First-principles data

Calculations on Y2Ru3 (Cmce) with DFT-r2SCAN yield a free-carrier plasma energy without interband screening of 2.76 eV, a lowest bare plasma energy over all polarisations of 1.09 eV, a lowest plasmon energy of 9.82 eV, a percentage of solar radiation absorbed by an opaque slab of 39 %, a T$_{vis}$ of a 10 nm film of 18 % and a hyperbolic bandwidth of 0.00 eV. With DFT-HSE06, we obtain for orthorhombic NpCdBa$_2$S$_5$ (Cmc2$_1$) a calculated smallest direct gap of 2.33 eV. With DFT-r2SCAN, we obtain for Y2Cr3O12 (P-1) a ΔE$_f$ of -2.46 eV atom⁻¹. With DFT-r2SCAN, we obtain for monoclinic Pt$_7$Sc$_3$Si$_4$ (C2/m) an ε$_2$ at 3 eV excluding the intraband (Drude) term of 15 and an ε$_2$ at 5 eV excluding the intraband (Drude) term of 9.0. With DFT-r2SCAN, we obtain for tetragonal ordered Ba$_{0.8}$Sr$_{0.2}$Ag (P4/mmm) a wavelength at the reflectance minimum of 650 nm and a reflectivity at the dip wavelength of 26 %. With DFT-r2SCAN, we obtain for triclinic Pt$_4$Pd$_5$Mg$_2$ (P$\bar{1}$) an elastic modulus c$_{11}$ of 297 GPa, an elastic modulus c$_{12}$ of 118 GPa, an elastic modulus c$_{13}$ of 141 GPa, an elastic modulus c$_{22}$ of 272 GPa, an elastic modulus c$_{23}$ of 127 GPa and an elastic modulus c$_{33}$ of 268 GPa. Calculations on alpha-HfF$_4$ with DFT-r2SCAN yield a m$_e$* in the ab plane of 3.3 m₀ and an electron effective mass along the c axis of 1.9 m₀. With DFT-r2SCAN, we obtain for orthorhombic GaEu$_3$O$_6$ (Cmc2$_1$) a hull distance of 0.0 meV/atom, a cohesion energy of 5.55 eV atom⁻¹ and a volumetric mass density of 7.33 g/cm³. With r²SCAN+rVV10, we obtain for monoclinic Bi$_3$Te$_4$ (C2/m) an electronic DOS at the Fermi energy of 0.38 per eV per atom. Calculations on trigonal AuV$_8$Nb$_3$ (P3m1) with DFT-r2SCAN yield an intraband plasma frequency of 2.62 eV, an rms Fermi velocity ⟨v_F²⟩^(1/2) of 1.93 ×10⁵ m/s, a ρλ of 15.3 ×10⁻¹⁶ Ω m², a smallest principal plasma frequency of 1.70 eV, a ħω_p (max) of 2.97 eV and a best-axis ρλ of 12.2 ×10⁻¹⁶ Ω m². Calculations on tetragonal Cu$_3$Ca$_5$ (I4/mcm) with DFT-r2SCAN yield a Cu 3d PDOS per atom integrated over occupied states of 9.9 and a centre of gravity of the occupied Cu 3d states with respect to the Fermi energy of -2.90 eV. Calculations on orthorhombic Be$_2$KPH$_2$ (Cmcm) with DFT-r2SCAN yield a ΔE$_f$ of -0.43 eV atom⁻¹. Calculations on La2RhAl3 (R-3m) with DFT-r2SCAN yield an electronic DOS at the Fermi energy of 0.49 per eV per atom. With DFT-r2SCAN, we obtain for LiCeAgSe3 (P21/m) an energy separation between the two highest valence bands of 0.20 eV. With DFT-r2SCAN, we obtain for SrAgCu2F8 (I-4) a distance between the nearest copper and fluorine atoms of 1.82 angstrom, a distance between the nearest silver and fluorine atoms of 2.30 angstrom and a distance between the nearest strontium and fluorine atoms of 2.45 angstrom. With DFT-r2SCAN, we obtain for tetragonal ordered Mg$_7$In$_{0.5}$Al$_{0.5}$ (P4/mmm) a hyperbolic bandwidth of 0.00 eV and an absorptive part ε$_2$ of the interband dielectric function averaged from 800 to 2500 nm of 61.